Computed values

Ba7AgGa5Se15 [P31c] by r2SCAN+rVV10 => electron mass (in the ab plane) 0.32 m_e, electron mass (along c) 0.35 m_e
ordered Ba0.5Sr0.5CdF4 [I-4, no. 82] by r2SCAN shifted to the HSE06 gap => refractive index at 589 nm (across c) 1.54, refractive index at 589 nm (along c) 1.53
GaSr4Zn [P4/mmm, no. 123] by r2SCAN+rVV10 => interband ε2 (3 eV) 3.6, interband ε2 (5 eV) 3.4
Rh7Sn3 [C2/m] by r2SCAN => volume 15.4 Å³/atom
Y3Ni2AuIn3 [P-62m] by r2SCAN => colour CIELAB (L*) 79, colour CIELAB (a*) 1, colour CIELAB (b*) 2, colour CIELAB (C*) 2
Al5Hf2Ni3 [Cmc21, no. 36] by r2SCAN => plasma frequency 3.26 eV, rms Fermi velocity 4.04 ×10⁵ m/s, resistivity times mean free path 19.6 ×10⁻¹⁶ Ω m², lowest plasma frequency 1.52 eV, highest plasma frequency 4.81 eV, resistivity times mean free path along best axis 9.49 ×10⁻¹⁶ Ω m²
AgF3H2 [C2/c, no. 15] by r2SCAN => field gradient Vzz (Ag) 5.87 ×10²¹ V/m², field gradient's asymmetry (Ag) 0.13, field gradient Vzz (H) 1.64 ×10²¹ V/m², field gradient's asymmetry (H) 0.08, quadrupole coupling size (H) 0.113 MHz, highest NQR line (H) 0.087 MHz
NiO4Te [P2/m, no. 10] by r2SCAN+U+rVV10 => sizes of spin moments (with spin-orbit coupling, Ni) 1.69 μB
SrSnSeS [Pmm2] by r2SCAN+rVV10 => gap slope with pressure -72.5 meV/GPa, computed gap slope with log volume 3.17 eV, computed least direct gap slope with log volume 3.26 eV, hydrostatic bulk modulus 43.7 GPa
ordered Sr0.5Ca0.5LaS2 [P2/m, no. 10] by r2SCAN+rVV10 => states at the Fermi level per eV per atom of its element (Sr 4d) 0.31, states at the Fermi level per eV per atom of its element (Ca 3d) 0.24, states at the Fermi level per eV per atom of its element (La 5d) 1.00, states at the Fermi level per eV per atom of its element (La 4f) 0.15, states at the Fermi level per eV per atom of its element (S 3p) 0.064
CdF8LiW [I-4, no. 82] by r2SCAN+U => mean Bader charge (Li) 0.92 e, mean Bader charge (Cd) 1.56 e, mean Bader charge (W) 3.19 e, mean Bader charge (F) -0.71 e
Pd6Zn5Al [Immm] by r2SCAN => mean interband ε2 from 800 to 2500 nm 14
Al4C3NV8 [P-3m1, no. 164] by r2SCAN => nearest neighbours (V–N) 2.00 Å, nearest neighbours (V–C) 2.01 Å, nearest neighbours (V–Al) 2.72 Å
Y4Zn [C2/m] by r2SCAN => shear modulus 24.4 GPa, Young's modulus 61.9 GPa, Poisson ratio 0.27, density 4.78 g/cm³, hydrostatic bulk modulus 44.2 GPa, universal anisotropy index 2.3
C6H21BN3P [Cc, no. 9] by r2SCAN+rVV10 => field gradient Vzz (B) 0.87 ×10²¹ V/m², field gradient's asymmetry (B) 0.08, quadrupole coupling size (B) 0.850 MHz, highest NQR line (B) 0.425 MHz, field gradient Vzz (P) -9.22 ×10²¹ V/m², field gradient's asymmetry (P) 0.11
Ba3Ho4O9 [R32, no. 155] by r2SCAN => elastic constant (C11) 199 GPa, elastic constant (C12) 88.2 GPa, elastic constant (C13) 60.0 GPa, elastic constant (C33) 221 GPa, elastic constant (C44) 42.5 GPa, elastic constant (C14) -5.1 GPa
In2ScZn [Cmcm, no. 63] by r2SCAN => permittivity at 633 nm (ε1) -8.3, permittivity at 633 nm (ε2) 31
tetragonal CoLa2O4 [I4/mmm, no. 139] by HSE06 => sizes of the largest moments within atomic spheres (Co) 2.48 μB; vs lab value: CoLa2O4 (Cmce): ordered moment 2.9 μB (for Co)
O6PdRaTe [P312, no. 149] by r2SCAN => computed least direct gap with spin-orbit coupling 1.92 eV
PrSmNBr3 [C2/m] by r2SCAN+rVV10 => mean Bader charge (Pr) 2.00 e, mean Bader charge (Sm) 1.91 e, mean Bader charge (N) -1.76 e, mean Bader charge (Br) -0.71 e
Bi2MgNi2Zr [I-42d, no. 122] by r2SCAN => bulk modulus 98 GPa
skutterudite IrSb3 by r2SCAN => mean Bader basin volume (Ir) 22.8 Å³, mean Bader basin volume (Sb) 25.9 Å³
Br2IRb [P63/mmc, no. 194] by HSE06 => computed least direct gap 2.95 eV, computed band gap with spin-orbit coupling 2.69 eV, computed least direct gap with spin-orbit coupling 2.69 eV
Li4Al3Ge3O12Br [P-43n] by r2SCAN => mean Bader basin volume (Li) 3.5 Å³, mean Bader basin volume (Al) 3.5 Å³, mean Bader basin volume (Ge) 7.9 Å³, mean Bader basin volume (O) 18.6 Å³, mean Bader basin volume (Br) 51.8 Å³